| Compound | Space group | Theory | Formation energy per atom [eV atom⁻¹] |
|---|---|---|---|
| tetragonal Ag$_{12}$Bi$_3$Sn | P4/mmm, no. 123 | r2SCAN+D3(BJ) | 0.1 |